Calculated properties

RuCo5 (C2/m) (-3% biaxial strain in the (100) plane) was studied in PBEsol, where its mean atomic volume equals 10.4 A^3/atom.
the gallium aluminum phosphide GaAlP₂ (P3m1) was studied in BLYP, where its mean atomic volume equals 22.2 A^3/atom.